DFT results

4H-SiC [P63mc], Mg on Si's site next to interstitial O, 4H polytype, charge -1, spin 1/2, on the quasi-cubic site of Si, about Cs symmetry, nucleus: Si with 4 C at 1.81 to 1.88 Å, 1.81 Å from the atom with the most spin, mean of 2 alike / HSE06 hybrid DFT (remark: the isotropic part lacks core polarization) / ²⁹Si isotropic hf coupling (Axx + Ayy + Azz)/3: 32.3 MHz / anisotropic ²⁹Si hyperfine constant b (A∥ = a + 2b): 0.84 MHz